wurtzite zinc(II) sulfide [P6<sub>3</sub>mc], +2% biaxial strain in the (10-10) plane, other dimensions held; vdW-DF-cx; energy relative to the unstrained structure: 8.397 meV per atom; ⟨σ<sub>∥</sub>⟩ (tension positive): 3.235 GPa